PdBiTe in Pmn2_1, No. 31 was studied in r2SCAN+rVV10, where its imaginary part of the interband dielectric function at 0.5 eV equals 35, its imaginary part of the interband dielectric function at 0.75 eV equals 31, its imaginary part of the interband dielectric function at 1 eV equals 23, its imaginary part of the interband dielectric function at 1.25 eV equals 27, its imaginary part of the interband dielectric function at 1.5 eV equals 27 and its imaginary part of the interband dielectric function at 2 eV equals 25.